Computed values

O1-nickel(IV) oxide / r2SCAN+D3(BJ) / computed Eg^dir 1.398 eV
Ge1 Hf1 O8 Si2 [P3], (0001) biaxial strain, ε = -1.6% / HSE06@PBE / computed Eg^dir 6.505 eV
CdSe [Fm-3m] / HSE06 (remark: doubtful) / computed Eg^dir 1.807 eV [experiment: CdSe (hexagonal, P63mc): band gap 1.7 eV]
Mg6 O8 Ti1 [Fm-3m], +2% strain applied along the [001] axis / HSE06 / computed Eg^dir 5.576 eV / harmonic mean of the directional hole effective masses 1.845 m_e / total energy per atom referenced to zero strain 2.391 meV/atom / uniaxial stress (+ tensile, − compressive) 3.747 GPa